compound	space group	case	method	remark	hole effective mass (harmonic mean over directions) [mₑ]
KScO2	I41/amd	-	r2SCAN meta-GGA	doubtful	2.096
YSc2In2N5	R3m	+1.5% isotropic strain within the (0001) plane	WC	-	0.574